Simulation summary

trisilylamine adsorbed on bare Ge(100), with buckled dimers (p(2×2)), molecular adsorbate, areal density 0.78 nm⁻²
functional: RPBE-D3//r²SCAN+rVV10
remark: the same calculation in r2SCAN+rVV10 missed its lab check; at best metastable, as a reacted form is lower in r2SCAN+rVV10
adsorption energy, negative when adsorption is favourable: -0.39 eV

SiCl$_{4}$ adsorbed on H-terminated Si(111), with one H on each top Si atom, molecular adsorbate, areal density 0.87 nm⁻²
functional: r²SCAN+rVV10
remark: not checked against measurements
adsorption energy, negative when adsorption is favourable: -0.26 eV

Mo(110) with adsorbed CO$_{2}$
functional: r²SCAN+rVV10//rev-vdW-DF2
remark: the same calculation in rev-vdW-DF2 missed its lab check
surface binding energy of the adsorbate, E$_{b}$ (negative if bound): -1.77 eV
formation energy taking H$_{2}$O(g), CH$_{4}$(g) and H$_{2}$(g) as reference states: 0.55 eV

Ni(CO)$_{4}$ adsorbed on (110)-oriented NiAl with Al/Ni termination after predeposition of 22.4 Ni atoms/nm², surface cell area 0.94 nm²
functional: optB88-vdW//rev-vdW-DF2
remark: the same calculation in rev-vdW-DF2 missed its lab check on clean surfaces; the surface itself rearranges; an adsorbed state may be short-lived; it may split as it lands
surface binding energy of the adsorbate, E$_{b}$ (negative if bound): -2.73 eV

Al(OiPr)3 adsorbed on bare Cu(111), molecular adsorbate, areal density 0.67 nm⁻²
functional: vdW-DF2
remark: the same calculation in r2SCAN+rVV10 missed its lab check; counts from the monomer, though the vapour can be largely dimers
adsorption energy, negative when adsorption is favourable: -1.13 eV

HfCl$_{4}$ adsorption on GaN(0001) with F coverage of three quarters relative to the top Ga atoms, molecular adsorbate, areal density 0.95 nm⁻²
functional: RPBE-D3//r²SCAN+rVV10
remark: not checked against measurements; the slab has an unscreened polarization field; a bond of the surface opens
adsorption energy, negative when adsorption is favourable: -2.28 eV

CF3COOH adsorbed on dried amorphous SiO2, with strained, exposed Si and 1.4 free OH per nm², coverage 0.69 per nm², intact
functional: HSE06-D3//r²SCAN+rVV10
remark: the same calculation in r2SCAN+rVV10 missed its lab check; one small patch, and a learned potential made the glass; the surface is metastable, as it has a lower form; at best metastable, as a reacted form is lower in r2SCAN+rVV10
adsorption energy, negative when adsorption is favourable: -0.92 eV

Hf(OEt)4 adsorbed on bare Ru(0001), molecular adsorbate, areal density 0.63 nm⁻²
functional: r²SCAN+rVV10
remark: this method missed its lab check; counts from the monomer, though the vapour can be largely dimers
adsorption energy, negative when adsorption is favourable: -3.40 eV

Co(CO)$_{3}$(NO) adsorbate on a hydroxylated α-Al$_{2}$O$_{3}$(0001) surface with a bridging OH coverage of 15.3 per nm², molecular adsorbate, areal density 0.73 nm⁻²
functional: r²SCAN+rVV10
remark: not checked against measurements
adsorption energy, negative when adsorption is favourable: -0.51 eV

SiH$_{4}$ on fluorinated anatase TiO$_{2}$(101), 5.2 terminal + 5.2 bridging F per nm², molecular adsorbate, areal density 0.86 nm⁻²
functional: HSE06-D3//r²SCAN+rVV10
remark: not checked against measurements
adsorption energy, negative when adsorption is favourable: -0.26 eV

atomic Cl adsorbed on bare GaSb(110), coverage 0.63 per nm²
functional: rev-vdW-DF2//r²SCAN+rVV10
remark: the same calculation in r2SCAN+rVV10 missed its lab check; a self-trapped state could be lower; the gap nearly closes, so it's sensitive to the cell and method
adsorption energy, negative when adsorption is favourable: -3.04 eV
adsorption energy with respect to 1/2 Cl$_{2}$(g): -1.62 eV

HCN adsorbed on Rh(211)
functional: optB88-vdW//rev-vdW-DF2
remark: the same calculation in rev-vdW-DF2 missed its lab check
surface binding energy of the adsorbate, E$_{b}$ (negative if bound): -2.06 eV
formation energy taking CH$_{4}$(g), NH$_{3}$(g) and H$_{2}$(g) as reference states: 1.04 eV

N$_{2}$H$_{4}$ adsorbed on hydroxylated bixbyite Y$_{2}$O$_{3}$(111) with 3.1 × 10¹⁴ bridging OH per cm², molecular adsorbate, areal density 0.52 nm⁻²
functional: HSE06-D3//r²SCAN+rVV10
remark: not checked against measurements
adsorption energy, negative when adsorption is favourable: -1.30 eV

acetic acid adsorbed on bare monoclinic HfO2(001), molecular adsorbate, areal density 0.95 nm⁻²
functional: HSE06-D3//r²SCAN+rVV10
remark: the surface is metastable, as it has a lower form; at best metastable, as a reacted form is lower in r2SCAN+rVV10; a bond of the surface opens
adsorption energy, negative when adsorption is favourable: -2.91 eV

Ti(OiPr)4 adsorbed on 4H-SiC(0001), with one H on each top Si atom, molecular adsorbate, areal density 0.64 nm⁻²
functional: rev-vdW-DF2//r²SCAN+rVV10
remark: not checked against measurements
adsorption energy, negative when adsorption is favourable: -0.72 eV

ZrCl$_{4}$ on amorphous Si$_{2}$N$_{2}$O with NH$_{2}$, OH and NH surface densities of 1.7, 3.4 and 3.4 nm⁻², molecular adsorbate, areal density 0.85 nm⁻²
functional: rev-vdW-DF2//r²SCAN+rVV10
remark: not checked against measurements; one small patch, and a learned potential made the glass; the surface is metastable, as it has a lower form
adsorption energy, negative when adsorption is favourable: -1.48 eV

HCl* on CO-precovered Ir(111), 5.8 CO nm⁻², surface cell area 1.03 nm²
functional: rev-vdW-DF2
remark: this method missed its lab check on clean surfaces
surface binding energy of the adsorbate, E$_{b}$ (negative if bound): -0.26 eV

WO2I2 adsorbed on Si-terminated tetragonal WSi2(112)
functional: r²SCAN+rVV10//rev-vdW-DF2
remark: the same calculation in rev-vdW-DF2 missed its lab check; the surface itself rearranges; some starts fell apart, so it may be short-lived
surface binding energy of the adsorbate, E$_{b}$ (negative if bound): -3.48 eV
formation energy referenced to solid W and gas-phase HI, H$_{2}$O and H$_{2}$: -4.01 eV

AlHF$_{2}$ on the mixed aluminum/iridium-terminated IrAl (110) surface
functional: rev-vdW-DF2
remark: this method missed its lab check; a bond is so stretched that an adsorbate may be little more than its pieces
surface binding energy of the adsorbate, E$_{b}$ (negative if bound): -3.04 eV
formation energy w.r.t. Al(s) + HF(g) + H$_{2}$(g): -5.25 eV

phenol adsorbed on β-Si3N4(0001) with 6.0 NH2 and 6.0 NH per nm², molecular adsorbate, areal density 0.67 nm⁻²
functional: RPBE-D3//r²SCAN+rVV10
remark: not checked against measurements
adsorption energy, negative when adsorption is favourable: -0.77 eV

CH$_{3}$NCNCH$_{3}$ surface species on a CoSi$_{2}$(111) slab with silicon termination
functional: r²SCAN+rVV10//rev-vdW-DF2
remark: the same calculation in rev-vdW-DF2 missed its lab check
surface binding energy of the adsorbate, E$_{b}$ (negative if bound): -2.82 eV
formation energy taking CH$_{4}$(g), NH$_{3}$(g) and H$_{2}$(g) as reference states: 3.18 eV

WOCl4 adsorbed on a free monolayer of MoS2, coverage 0.72 per nm², intact
functional: RPBE-D3//r²SCAN+rVV10
remark: not checked against measurements
adsorption energy, negative when adsorption is favourable: -0.63 eV

Al(Me-amd)Cl2 adsorbed on Al/Rh-terminated RhAl(110), Me-amd: N,N'-dimethylacetamidinate
functional: optB88-vdW//rev-vdW-DF2
remark: the same calculation in rev-vdW-DF2 missed its lab check
surface binding energy of the adsorbate, E$_{b}$ (negative if bound): -1.86 eV
formation energy (reference states: Al(s), CH$_{4}$(g), NH$_{3}$(g), HCl(g), H$_{2}$(g)): -1.27 eV

Co(acetylacetonate)2 adsorbate on the Co(0001) slab, acac: acetylacetonate
functional: optB88-vdW//rev-vdW-DF2
remark: the same calculation in rev-vdW-DF2 missed its lab check
surface binding energy of the adsorbate, E$_{b}$ (negative if bound): -2.51 eV
formation energy referenced to solid Co and gas-phase CH$_{4}$, H$_{2}$O and H$_{2}$: 8.44 eV

SiCl2 adsorbed on Si-terminated C54-TiSi2(111)
functional: r²SCAN+rVV10//rev-vdW-DF2
remark: the same calculation in rev-vdW-DF2 missed its lab check
surface binding energy of the adsorbate, E$_{b}$ (negative if bound): -2.21 eV
formation energy taking HCl(g), SiH$_{4}$(g) and H$_{2}$(g) as reference states: -2.13 eV

Ti(CH3)2Cp2 adsorbed on Al-terminated Al3Ti(110)
functional: optB88-vdW//rev-vdW-DF2
remark: the same calculation in rev-vdW-DF2 missed its lab check; some starts fell apart, so it may be short-lived
surface binding energy of the adsorbate, E$_{b}$ (negative if bound): -0.75 eV
formation energy w.r.t. Ti(s) + CH$_{4}$(g) + H$_{2}$(g): 10.53 eV

HfI$_{4}$/Cu$_{2}$O(111), clean surface, molecular adsorbate, areal density 0.81 nm⁻²
functional: HSE06-D3//r²SCAN+rVV10
remark: not checked against measurements; partly dissociated, with a bond stretched by over 18%; the surface is metastable, as it has a lower form; at best metastable, as a reacted form is lower in r2SCAN+rVV10; a bond of the surface opens
adsorption energy, negative when adsorption is favourable: -5.56 eV

distorted cubic TaN(100), bare, with adsorbed CO, molecular adsorbate, areal density 0.65 nm⁻²
functional: rev-vdW-DF2
remark: the same calculation in r2SCAN+rVV10 missed its lab check; the thin slab distorts; the surface is metastable, as it has a lower form; at best metastable, as a reacted form is lower in r2SCAN+rVV10; a bond of the surface opens
adsorption energy, negative when adsorption is favourable: -2.60 eV

SiF4 adsorbed on Si-terminated NiSi2(111)
functional: optB88-vdW//rev-vdW-DF2
remark: the same calculation in rev-vdW-DF2 missed its lab check
surface binding energy of the adsorbate, E$_{b}$ (negative if bound): -0.27 eV
formation energy taking HF(g), SiH$_{4}$(g) and H$_{2}$(g) as reference states: -5.63 eV

O$_{2}$ on clean W(110), molecular adsorbate, areal density 0.88 nm⁻²
functional: RPBE
remark: the same calculation in r2SCAN+rVV10 missed its lab check; at best metastable, as a reacted form is lower in r2SCAN+rVV10
adsorption energy, negative when adsorption is favourable: -1.21 eV

NF3 adsorbed on bare amorphous InGaZnO4, coverage 0.86 per nm², intact
functional: r²SCAN+rVV10
remark: not checked against measurements; one small patch, and a learned potential made the glass; at best metastable, as a reacted form is lower in r2SCAN+rVV10
adsorption energy, negative when adsorption is favourable: -0.50 eV

ZnEt2 adsorbed on bare bixbyite In2O3(111), molecular adsorbate, areal density 0.56 nm⁻²
functional: ωB97M-V//r²SCAN+rVV10
remark: not checked against measurements; at best metastable, as a reacted form is lower in r2SCAN+rVV10
adsorption energy, negative when adsorption is favourable: -1.45 eV